Computed values

[r2SCAN] Sc3Pd4Sn4 in Immm: bulk resistivity times mean free path along the axis where the product is largest = 29.3 ×10⁻¹⁶ Ω m²
[r2SCAN] Sc4GaC2S in P-6m2: R(450 nm) = 35 %, R(550 nm) = 41 %, R(633 nm) = 44 %, R(650 nm) = 45 %